With r²SCAN + T-matrix, we obtain for an O atom occupying a C lattice site (O_C) in 4H-silicon carbide [P6_3mc] (4H polytype, hexagonal (h) C site, neutral, O relaxed off the site) (remark: not checked against measurements; rough, as a distortion around the defect is nearly unstable) a lowest phonon resonance frequency (sharp or broad resonance) in the scattering phase shifts of 2.8 THz. With PBEsol (partly with r²SCAN force constants) + T-matrix, we obtain for interstitial B in ZnInGaO4 [R3m] (ordered model, charge +3) (remark: not checked against measurements; the defect's scattering is probably a little low; a charged defect's resonance can depend on the cell's size; the real, disordered material conducts heat much less well) a lowest phonon resonance frequency (sharp or broad resonance) in the scattering phase shifts of 1.9 THz.